## Ca4Se3 [R-3m, #166]
rev-vdW-DF2 results
near-Fermi-level density of states (DOS, window half-width ≈ 0.2 eV): 0.190 states/eV per atom

## L12 TiAl3, +1.5% biaxial strain in (001), no Poisson relaxation
DFT-PBEsol results
near-Fermi-level density of states (DOS, window half-width ≈ 0.2 eV): 0.611 states/eV per atom
Fermi-surface average of v_F: 5.100 10⁵ m/s
strain energy per atom: 5.074 meV per atom
average in-plane normal stress (+ tensile, − compressive): 3.752 GPa

## WRu5Al4 [P4/mmm, #123], under 5 GPa pressure
M06-SX results
near-Fermi-level density of states (DOS, window half-width ≈ 0.2 eV): 0.316 states/eV per atom

## Sr2HfNbO6 [P4/mmm, #123]
DFT-r2SCAN results
near-Fermi-level density of states (DOS, window half-width ≈ 0.2 eV): 0.247 states/eV per atom

## Hf3Rh [Cmcm, #63]
r2SCAN+SOC results
near-Fermi-level density of states (DOS, window half-width ≈ 0.2 eV): 0.889 states/eV per atom

## MgCu2ZnO4 [Pmm2]
TASK results
near-Fermi-level density of states (DOS, window half-width ≈ 0.2 eV): 0.192 states/eV per atom
spin polarization near the Fermi level: -31.07 %
maximum local spin moment: 0.514 μ_B

## Zr3AlN [Cmcm], +3% uniaxial strain along [001], other dimensions held
HSEsol results
near-Fermi-level density of states (DOS, window half-width ≈ 0.2 eV): 0.371 states/eV per atom
strain energy per atom: 12.71 meV per atom
tension-positive uniaxial stress: 7.600 GPa

## Ta4NbMo5 [P4/mmm, #123]
TPSS results
near-Fermi-level density of states (DOS, window half-width ≈ 0.2 eV): 0.667 states/eV per atom

## PtCo4Pd [P3m1]
DFT-r2SCAN results
near-Fermi-level density of states (DOS, window half-width ≈ 0.2 eV): 0.677 states/eV per atom
spin polarization near the Fermi level: -60.21 %
maximum local spin moment: 2.089 μ_B

## TiV4Mo [F-43m, #216]
DFT-HSE06 results
remark: doubtful: the average over energy may be far from the value at the Fermi level itself, and can even change the other way
near-Fermi-level density of states (DOS, window half-width ≈ 0.2 eV): 1.365 states/eV per atom

## Ni3B2 [Immm], -1% uniaxial strain along [001]
MS-PBEl results
near-Fermi-level density of states (DOS, window half-width ≈ 0.2 eV): 0.372 states/eV per atom

## PbSiGe2 [Pmm2, #25], +1.5% biaxial strain in (001), no Poisson relaxation
DFT (LDA) results
near-Fermi-level density of states (DOS, window half-width ≈ 0.2 eV): 0.142 states/eV per atom

## niggliite (PtSn), (11-20) biaxial strain, ε = +1.5%
BEEF-vdW results
near-Fermi-level density of states (DOS, window half-width ≈ 0.2 eV): 0.443 states/eV per atom
Fermi-surface average of v_F: 8.345 10⁵ m/s
strain energy per atom: 4.449 meV per atom
average in-plane normal stress (+ tensile, − compressive): 2.245 GPa

## NbS2 [P-6m2, #187]
rev-vdW-DF2 results
near-Fermi-level density of states (DOS, window half-width ≈ 0.2 eV): 0.892 states/eV per atom
Fermi-surface average of v_F: 2.363 10⁵ m/s

## Mo2Al3 [I4/mmm, #139], in the Fe2Al3 lattice
DFT-r2SCAN results
remark: doubtful
near-Fermi-level density of states (DOS, window half-width ≈ 0.2 eV): 0.803 states/eV per atom

## RuCo2NiAl2 [P3m1, #156]
r2SCAN+SOC results
near-Fermi-level density of states (DOS, window half-width ≈ 0.2 eV): 0.575 states/eV per atom
maximum local spin moment: 1.214 μ_B
largest orbital moment magnitude on any atom: 0.058 μ_B

## CdAu5P [P4/mmm, #123]
DFT (LDA) results
near-Fermi-level density of states (DOS, window half-width ≈ 0.2 eV): 0.361 states/eV per atom

## SrPd5Ga2 [Immm, #71]
DFT-HSE06 results
near-Fermi-level density of states (DOS, window half-width ≈ 0.2 eV): 0.236 states/eV per atom

## BaAuZn2Pb [I4mm, #107], in the BaAuZn2Ge lattice
DFT (LDA) results
near-Fermi-level density of states (DOS, window half-width ≈ 0.2 eV): 0.377 states/eV per atom

## CoGe2 [I4/mcm, #140]
rVV10 results
near-Fermi-level density of states (DOS, window half-width ≈ 0.2 eV): 0.488 states/eV per atom

## Ge3Si4C3 [R3m, #160], under 3 GPa pressure
GFN1-xTB (tight binding) results
near-Fermi-level density of states (DOS, window half-width ≈ 0.2 eV): 0.124 states/eV per atom

## TiNbNi2Al4 [Pmm2, #25]
DFT-HSE06 results
near-Fermi-level density of states (DOS, window half-width ≈ 0.2 eV): 0.372 states/eV per atom

## YFeGa [P4/nmm, #129], +2% biaxial strain in (110), no Poisson relaxation
DFT-PBEsol results
near-Fermi-level density of states (DOS, window half-width ≈ 0.2 eV): 0.801 states/eV per atom
strain energy per atom: 8.208 meV per atom
average in-plane normal stress (+ tensile, − compressive): 3.663 GPa

## MnP-type PdSi, under 3 GPa pressure
DFT-PBEsol results
near-Fermi-level density of states (DOS, window half-width ≈ 0.2 eV): 0.235 states/eV per atom